DFT results

At the DFT-r2SCAN level, F_O in amorphous In-Ga-Zn-O (In:Ga:Zn = 4:1:1) (q = +1, fluoride, d(F–In) = 2.21 Å, 2.24 Å, 2.27 Å) (remark: a learned potential made the glass) shows a largest harmonic vibrational wavenumber with only the defect atoms free to move of 370 1/cm and an atoms-in-molecules (AIM) charge on that fluorine atom of -0.81 e.

At the LAK + defect scattering theory level, Cl substituting for Zr in an off-center position in ZrSi2 (zirconium disilicide) in Cmcm, no. 63 (remark: not checked against measurements; may not be converged with the cell's size) shows a direction-averaged residual resistivity per atomic percent in the dilute limit of 93.5 μΩ cm per at.%.

At the r²SCAN molecular dynamics level, one impact of a neutral 25 eV Ar atom on single MoS2 sheet (incident along the normal, aimed at a point 0.1 Å from the highest Mo atom, on a line that passes 1.77 Å from S at the top and 1.80 Å from S at the top, slab at 0 K, depths below the host's highest atom, negative above it) (remark: one trajectory, not a mean) shows a slab KE at t = 48.4 fs of 8.81 eV, a slab KE at t = 66.3 fs of 7.20 eV, a slab KE at t = 81.7 fs of 4.96 eV, a slab KE at t = 96.1 fs of 4.64 eV, a slab KE at t = 110 fs of 7.22 eV and a slab KE at t = 123.7 fs of 10.24 eV.

At the r²SCAN+rVV10 level, the band of the O-H stretch of OH bonded to Si (2 modes per cell) at the reacting site before the step O-H* + Si(nPr)Cl3 → O-SiCl3* + C3H8 on hydroxylated α-cristobalite SiO2(101) (single silanols, 4.9 OH/nm²) (A_cell = 1.6 nm²) shows an average length of the stretching bonds of 0.964 angstrom and a bond-parallel Cartesian force constant k_∥ between the two bonded atoms of 48.9 eV/Å².